Calculated properties

compound; space group; theory; result
Ir5MnSc2B2; #127; r2SCAN meta-GGA; atomic volume 13.4 A^3/atom
ThK2Cl6; #14; r2SCAN+rVV10 shifted to the HSE06 gap; "static index of refraction (electronic only) 1.65; ε_inf 2.73; refractive index n (λ = 589 nm) 1.67; long-wavelength Δn 0.008; birefringence value (Δn) at λ = 589 nm 0.009; reciprocal dispersive power 45"
VCs2At5; #42; r2SCAN+rVV10; atomic volume 50.2 A^3/atom
PtBa; #63; r2SCAN meta-GGA; "Ba 5d projected DOS at the Fermi level (states/eV per Ba atom) 0.047; Pt 5d projected DOS at the Fermi level (states/eV per Pt atom) 0.051"
SnZn2Ir4Ge; #123; r2SCAN meta-GGA; bandgap calculated with spin–orbit coupling (SOC) 0.00 eV
ZnCo2Y6; #71; r2SCAN meta-GGA; "average atomic basin volume of yttrium from Bader analysis 22.0 Å3; average atomic basin volume of cobalt from Bader analysis 26.8 Å3; average atomic basin volume of zinc from Bader analysis 38.0 Å3"
ZrSeS; #11; r2SCAN+rVV10; electron effective mass m* 0.74 mₑ
IrFe3; #123; r2SCAN meta-GGA; "smallest iron–iron separation d_min 2.55 Å; minimum iron–iridium bond distance d_min 2.55 Å"
Au5Ag6Mg; #12; r2SCAN meta-GGA; mean ε2 over 800–2500 nm (interband only, no Drude term) 26
PdCaTe; #194; r2SCAN meta-GGA; "imaginary dielectric function ε2 (interband only) at 3 eV 13; imaginary dielectric function ε2 (interband only) at 5 eV 5.6"
MgIr; Pm-3m; r2SCAN meta-GGA; Ir 5d projected DOS at the Fermi level (states/eV per Ir atom) 1.17
LaInAs2O8; #82; r2SCAN shifted to the HSE06 gap; "direct absorption onset at α = 1 μm⁻¹ 3.88 eV; calculated absorption onset energy minus bandgap 0.12 eV; direct absorption onset at α = 10 μm⁻¹ 5.25 eV; α_direct at λ = 589 nm 0.00 per μm; ideal PCE at 0.5 μm absorber thickness (direct transitions only) 0.2 %"
Ag3BrCl2; #9; r2SCAN+rVV10; "electron density-of-states effective mass 0.28 mₑ; effective DOS Nc (T = 300 K) 3.7e+18 per cm³; splitting between the lowest and second-lowest conduction bands 2.02 eV; hole effective mass mp* 2.7 mₑ; valence band DOS mass 6.5 mₑ; effective density of states at the valence band edge at 300 K 4.1e+20 per cm³"
Li2InCrO4; I-4m2; r2SCAN+U; valence-band separation Ev1 − Ev2 within the VBM spin channel 0.04 eV
MnPbK2I6; #148; r2SCAN+U+rVV10; valence-band separation Ev1 − Ev2 within the VBM spin channel 0.05 eV
VAl2Ac3O9; #164; r2SCAN+U; magnitude of the spin contribution to the vanadium magnetic moment in the presence of SOC 1.51 Bohr magnetons
chromium(III) vanadate; #12; r2SCAN+U; heat of formation -2.33 eV per atom
MnZnLi2Cl6; #146; r2SCAN+U; heat of formation -1.69 eV per atom
Ir3NiLa2Ge4; #115; r2SCAN meta-GGA; "minimum iridium–germanium bond distance d_min 2.48 Å; minimum nickel–germanium bond distance d_min 2.49 Å; minimum lanthanum–iridium bond distance d_min 3.26 Å"
Rh2Sc5; #15; r2SCAN meta-GGA; "volume-specific absorption cross-section σ_abs/V of a small sphere in H₂O (400–700 nm) 16 μm²/μm³; volume-specific absorption cross-section σ_abs/V of a small sphere in H₂O (700–1350 nm) 6.0 μm²/μm³"
BeCdSi2P4; I-4; r2SCAN meta-GGA; "linear pressure coefficient of Eg -20.5 meV/GPa; calculated volume deformation potential of the band gap aV 1.85 eV; calculated logarithmic volume derivative of the minimum direct bandgap 1.60 eV; bulk modulus 90.1 GPa"
ZnNbTi3; #12; r2SCAN meta-GGA; heat of formation -0.06 eV per atom
AlPd6Ge; #123; r2SCAN meta-GGA; "reflectance at 450 nm 65 %; reflectance at 550 nm 67 %; reflectance at 633 nm 61 %; reflectance at 650 nm 61 %"
Ga8Y3; #12; r2SCAN meta-GGA; "color coordinate L* 79; a* -1; yellowness (b*) 0.00; chroma C* 1"
HfCrBa2O6; #139; r2SCAN+U; "ab-plane hole mass 3.9 mₑ; hole effective mass along the c axis 2.0 mₑ"
Zn9Cu2Zr; #141; r2SCAN meta-GGA; "imaginary dielectric function ε2 (interband only) at 3 eV 26; imaginary dielectric function ε2 (interband only) at 5 eV 5.5"
Zn2InRuO6; C2/c; r2SCAN meta-GGA; "EFG tensor eigenvalue Vzz for Zn -2.67 ×10²¹ V/m²; Zn-site field-gradient asymmetry parameter 0.73; magnitude of CQ(Zn) 7.88 MHz; highest Zn NQR frequency 2.18 MHz; EFG tensor eigenvalue Vzz for In 8.59 ×10²¹ V/m²; In-site field-gradient asymmetry parameter 0.28"
elemental rubidium; #70; r2SCAN meta-GGA; average atomic basin volume of rubidium from Bader analysis 97.3 Å3
V3CP; #62; r2SCAN meta-GGA; "average atomic basin volume of vanadium from Bader analysis 9.3 Å3; average atomic basin volume of carbon from Bader analysis 10.4 Å3; average atomic basin volume of phosphorus from Bader analysis 17.1 Å3"
MgGa2Br8; C2/c; r2SCAN+rVV10; "EFG tensor eigenvalue Vzz for Mg -0.37 ×10²¹ V/m²; Mg-site field-gradient asymmetry parameter 0.11; magnitude of CQ(Mg) 1.78 MHz; highest Mg NQR frequency 0.533 MHz; EFG tensor eigenvalue Vzz for Ga -4.08 ×10²¹ V/m²; Ga-site field-gradient asymmetry parameter 0.38"
Y12ScIn3; P4/mmm; r2SCAN meta-GGA; scandium site moment 0.27 Bohr magnetons
Ca2Mn2P2N; C2/m; r2SCAN meta-GGA; "stiffness matrix element C44 47.2 GPa; stiffness matrix element C55 51.3 GPa; stiffness matrix element C66 39.7 GPa; stiffness matrix element C15 -5.6 GPa; stiffness matrix element C25 15.0 GPa; stiffness matrix element C35 -11.0 GPa"